Compound; Case; Functional; Remark; Result
thermal ALD process for Al₃Ti with Ti(C₆H₆)₂ as the first precursor and Al(CH₃)₃ as the second reactant on Al-terminated Al₃Ti(110); doses: 10 Pa for 2 s then 100 Pa for 10 s, with 5 s purges; a mean-field microkinetic model on optB88-vdW//rev-vdW-DF2 (worse than guessing on published processes); "this model missed its lab check; the model has no sink for the precursor's carbon, so any that stays limits growth; saturation is unsure, as dense layers rebuild the surface; no growth of Al3Ti, with solid C favoured; that may be false, as this functional puts deposition too far uphill; not yet steady"; "net growth per cycle (GPC) of Al at 300 °C 0.00 atoms/nm²; net growth per cycle (GPC) of Ti at 300 °C 0.00 atoms/nm²"
thermal ALD of RhAl on Al/Rh-terminated RhAl(110) from RhCl3, then Al(CH3)3, then H2; doses: 10 Pa for 2 s then 100 Pa for 10 s then 100 Pa for 10 s, with 5 s purges; a mean-field microkinetic model on RPBE//rev-vdW-DF2 (worse than guessing on published processes); "this model missed its lab check; growth from the precursor alone may be false; saturation is unsure, as dense layers rebuild the surface; unlimited, CVD-like growth from an endless supply of gas, off the film's composition"; "net growth per cycle (GPC) of Al at 200 °C 0.00 atoms/nm²; net growth per cycle (GPC) of Rh at 200 °C 38 atoms/nm²; net growth per cycle (GPC) of Al at 300 °C 0.12 atoms/nm²; net growth per cycle (GPC) of Rh at 300 °C 1200 atoms/nm²; net growth per cycle (GPC) of Al at 400 °C 13 atoms/nm²; net growth per cycle (GPC) of Rh at 400 °C 14000 atoms/nm²"
thermal ALD of NiAl on Al/Ni-terminated NiAl(110) from Ni(Me-amd)2, then AlH(CH3)2; doses: 10 Pa for 2 s then 100 Pa for 10 s, with 5 s purges, Me-amd: N,N'-dimethylacetamidinate; a mean-field microkinetic model on r²SCAN+rVV10//rev-vdW-DF2 (worse than guessing on published processes); "this model missed its lab check; growth from the precursor alone may be false; the precursor already loosens a ligand as it lands; the model has no sink for the precursor's carbon, so any that stays limits growth; saturation is unsure, as dense layers rebuild the surface; no growth of NiAl, with solid C favoured; that may be false, as this functional puts deposition too far uphill"; "net growth per cycle (GPC) of Al at 100 °C 0.00 atoms/nm²; net growth per cycle (GPC) of Ni at 100 °C 0.00 atoms/nm²; net growth per cycle (GPC) of Al at 200 °C 0.00 atoms/nm²; net growth per cycle (GPC) of Ni at 200 °C 0.00 atoms/nm²"
thermal ALD of CoAl on Al/Co-terminated CoAl(110) from CoCp(CO)2, then AlH3(N(CH3)3); doses: 10 Pa for 2 s then 100 Pa for 10 s, with 5 s purges; a mean-field microkinetic model on rev-vdW-DF2 (worse than guessing on published processes); "this model missed its lab check; the model has no sink for the precursor's carbon, so any that stays limits growth; the cycles deposit an excess of the co-reactant's metal, with solid Al4C3 favoured; the co-reactant alone keeps depositing its own metal"; "net growth per cycle (GPC) of Al at 300 °C 2e+06 atoms/nm²; net growth per cycle (GPC) of Co at 300 °C 0.00 atoms/nm²"
thermal ALD of TiAl on Al-terminated γ-TiAl(110) from Ti(N(CH3)2)2Cl2, then AlI3, then H2; doses: 10 Pa for 2 s then 100 Pa for 10 s then 100 Pa for 10 s, with 5 s purges; a mean-field microkinetic model on rev-vdW-DF2 (worse than guessing on published processes); "this model missed its lab check; growth from the precursor alone may be false; the model has no sink for the precursor's carbon, so any that stays limits growth; saturation is unsure, as dense layers rebuild the surface; etching, with solid C favoured; that may be false, as this functional puts deposition too far uphill; the amount may depend on the film's assumed reach"; "net growth per cycle (GPC) of Al at 400 °C -7.5 atoms/nm²; net growth per cycle (GPC) of Ti at 400 °C -7.5 atoms/nm²"
thermal ABC-type ALD of RuAl (A = RuCl₄, B = AlCl₃, C = H₂) on Al-terminated RuAl(100); doses: 10 Pa for 2 s then 100 Pa for 10 s then 100 Pa for 10 s, with 5 s purges; a mean-field microkinetic model on r²SCAN+rVV10//rev-vdW-DF2 (worse than guessing on published processes); "this model missed its lab check; growth from the precursor alone may be false; the precursor may be bound too weakly, as this method favours another spin; unlimited, CVD-like growth from an endless supply of gas, off the film's composition; the outcome rests on a by-product's vapour pressure, which is very unsure"; "net growth per cycle (GPC) of Al at 400 °C 0.00 atoms/nm²; net growth per cycle (GPC) of Ru at 400 °C 2.1 atoms/nm²"
thermal ALD of Al3Sc on Al/Sc-terminated Al3Sc(111) from Sc(N(CH3)2)3, then AlCl3, then H2; doses: 10 Pa for 2 s then 100 Pa for 10 s then 100 Pa for 10 s, with 5 s purges; a mean-field microkinetic model on rev-vdW-DF2 (worse than guessing on published processes); "this model missed its lab check; growth from the precursor alone may be false; the model has no sink for the precursor's carbon, so any that stays limits growth; saturation is unsure, as dense layers rebuild the surface; etching, with solid C favoured; that may be false, as this functional puts deposition too far uphill; the outcome rests on a by-product's vapour pressure, which is very unsure"; "net growth per cycle (GPC) of Al at 300 °C -4.2 atoms/nm²; net growth per cycle (GPC) of Sc at 300 °C -1.4 atoms/nm²"
thermal ALD process for IrAl with IrF₆ as the first precursor and Al(CH₃)₃ as the second reactant on Al- and Ir-co-terminated IrAl(110); doses: 10 Pa for 2 s then 100 Pa for 10 s, with 5 s purges; a mean-field microkinetic model on rev-vdW-DF2 (worse than guessing on published processes); "this model missed its lab check; saturation is unsure, as dense layers rebuild the surface; no growth of IrAl, with solid C favoured; that may be false, as this functional puts deposition too far uphill"; "net growth per cycle (GPC) of Al at 100 °C 0.00 atoms/nm²; net growth per cycle (GPC) of Ir at 100 °C 0.00 atoms/nm²; net growth per cycle (GPC) of Al at 400 °C 0.00 atoms/nm²; net growth per cycle (GPC) of Ir at 400 °C 0.00 atoms/nm²"
Ta(N(CH₃)₂)5/AlI₃/H₂ thermal ALD of Al₃Ta on Al-terminated Al₃Ta(110); doses: 10 Pa for 2 s then 100 Pa for 10 s then 100 Pa for 10 s, with 5 s purges; a mean-field microkinetic model on RPBE//rev-vdW-DF2 (worse than guessing on published processes); "this model missed its lab check; the model has no sink for the precursor's carbon, so any that stays limits growth; saturation is unsure, as dense layers rebuild the surface; no growth of Al3Ta; that may be false, as this functional puts deposition too far uphill; not yet steady"; "net growth per cycle (GPC) of Al at 200 °C -0.038 atoms/nm²; net growth per cycle (GPC) of Ta at 200 °C 0.00 atoms/nm²; net growth per cycle (GPC) of Al at 300 °C -0.12 atoms/nm²; net growth per cycle (GPC) of Ta at 300 °C 0.00 atoms/nm²"
thermal ALD of CuAl2 on Al-terminated θ-CuAl2(001) from Cu(P(CH3)3)Cp, then AlI3, then H2; doses: 10 Pa for 2 s then 100 Pa for 10 s then 100 Pa for 10 s, with 5 s purges; a mean-field microkinetic model on r²SCAN+rVV10//rev-vdW-DF2 (worse than guessing on published processes); "this model missed its lab check; the precursor already loosens a ligand as it lands; the model has no sink for the precursor's carbon, so any that stays limits growth; saturation is unsure, as dense layers rebuild the surface; self-limited growth, off the film's composition, with solid C favoured; not yet steady"; "net growth per cycle (GPC) of Al at 400 °C 0.034 atoms/nm²; net growth per cycle (GPC) of Cu at 400 °C 0.39 atoms/nm²"